Crystal	Case	Functional	Remark	Binding energy E_b of the carbon 1s level with respect to the vacuum level of the surface without adsorbates (calibrated to one measured line) [eV]
dried a-SiO₂ with strained, exposed Si atoms and 1.4 free OH groups per nm²	C atom (in C4H10O3P; bonded to 2 H, C and P) of reacted BuPO3H2 (split into C4H10O3P (on Si) and H (on O)), coverage 0.69 per nm²	HSE06 ΔSCF on r2SCAN+rVV10 geometries	its lab check passed, but had no case like this; one small patch, and a learned potential made the glass; the surface is metastable, as it has a lower form; other products may be lower	291.17